Simulation summary

Formula & Case & Functional & Remark & Result \\
\hline
gaseous (SiH3)2O & name: disiloxane & ωB97X-D3(BJ) & - & ZPVE 1.507 eV \\
gaseous IrH2F⁻ & doublet, anion of: fluorodihydridoiridium & ωB97X-D3(BJ) & - & ZPVE 0.385 eV \\
gaseous PtF2⁺ & quartet, cation of: platinum difluoride & ωB97X-D3(BJ) & - & ZPVE 0.118 eV \\
gaseous TaCl4(OtBu)⁻ & doublet, anion of: (tert-butoxo)tetrachlorotantalum & ωB97X-D3(BJ) & - & ZPVE 3.561 eV \\
gaseous RuMe2⁻ & quartet, anion of: dimethylruthenium & ωB97X-D3(BJ) & a ground state's spin is unsure & ZPVE 1.797 eV \\
gaseous TiFCl & name: chlorofluorotitanium & ωB97X-D3(BJ) & - & ZPVE 0.072 eV \\
gaseous InBr2I & name: dibromoiodoindium & ωB97X-D3(BJ) & - & ZPVE 0.061 eV \\
gaseous HfI3⁺ & singlet, cation of: hafnium triiodide & ωB97X-D3(BJ) & - & ZPVE 0.055 eV \\
gaseous Rh(Me-amd)(C2H4)2⁻ & doublet, anion of: (N,N'-dimethylacetamidinato)bis(ethylene)rhodium & ωB97X-D3(BJ) & - & ZPVE 6.423 eV \\
gaseous YCl3(NHMe2)⁻ & doublet, anion of: trichloro(dimethylamine)yttrium & ωB97X-D3(BJ) & - & ZPVE 2.672 eV \\
gaseous CrH⁺ & quintet, cation of: chromium monohydride & ωB97X-D3(BJ) & - & ZPVE 0.113 eV; harmonic vibrational wavenumber 1818 cm^-1 \\
gaseous Ru(allyl)(CO) & name: (allyl)(carbonyl)ruthenium & ωB97X-D3(BJ) & - & ZPVE 2.151 eV \\
gaseous SiCl4(PMe3)⁻ & doublet, anion of: tetrachloro(trimethylphosphine)silicon & ωB97X-D3(BJ) & - & ZPVE 3.275 eV \\
gaseous ScCl2I⁻ & doublet, anion of: dichloroiodoscandium & ωB97X-D3(BJ) & - & ZPVE 0.071 eV \\
gaseous TaCl5(NCMe)⁻ & doublet, anion of: (acetonitrile)pentachlorotantalum & ωB97X-D3(BJ) & - & ZPVE 1.448 eV \\
gaseous WH5⁺ & triplet, rearranged, cation of: tungsten pentahydride & ωB97X-D3(BJ) & - & ZPVE 0.991 eV; lowest harmonic vibrational wavenumber 223 cm^-1; largest harmonic wavenumber 3198 cm^-1 \\
gaseous FeCpH(CO)⁺ & quartet, rearranged, cation of: carbonyl(cyclopentadienyl)hydridoiron & ωB97X-D3(BJ) & - & ZPVE 2.792 eV \\
gaseous AlMe(NEtMe)⁻ & singlet, anion of: (ethylmethylamido)(methyl)aluminium & ωB97X-D3(BJ) & - & ZPVE 3.933 eV \\
gaseous La(OH) & name: hydroxolanthanum & ωB97X-D3(BJ) & - & ZPVE 0.330 eV \\
gaseous Ni(CO)(PH3)⁺ & doublet, cation of: carbonyl(phosphine)nickel & ωB97X-D3(BJ) & - & ZPVE 0.967 eV; lowest harmonic vibrational wavenumber 72 cm^-1; largest harmonic wavenumber 2549 cm^-1 \\
gaseous MgH(OMe)⁺ & doublet, cation of: hydrido(methoxo)magnesium & ωB97X-D3(BJ) & - & ZPVE 1.147 eV; lowest harmonic vibrational wavenumber 79 cm^-1; largest harmonic wavenumber 3172 cm^-1 \\
gaseous SOF2⁻ & doublet, anion of: thionyl fluoride & ωB97X-D3(BJ) & - & ZPVE 0.179 eV \\
gaseous SnCl(NMe2)2⁺ & singlet, cation of: chlorobis(dimethylamido)tin & ωB97X-D3(BJ) & a ground state's spin is unsure & ZPVE 4.540 eV \\
gaseous ZnEt(SMe)⁺ & doublet, cation of: ethyl(methanethiolato)zinc & ωB97X-D3(BJ) & - & ZPVE 2.808 eV \\